{"compound": "monoclinic ordered BiTa0.5Nb0.5O4", "space_group": "Pm", "method": "PBEsol0", "computed VBM–CBM gap [eV]": 3.82}
{"compound": "cubic CsRbGeF6", "space_group": "F-43m", "method": "DFT (PBE)", "CBM effective mass [m_0]": 0.68}
{"compound": "triclinic ordered Al0.625In0.375P0.5As0.5", "space_group": "P1", "method": "PET-OMAD-S+D3(BJ) (machine-learned potential)", "B_0 [GPa]": 74}
{"compound": "skippenite (Bi2Se2Te)", "space_group": "R-3m", "system": "2D form, layer count 1", "method": "DFT-LDA", "ionisation energy [eV]": 6.06}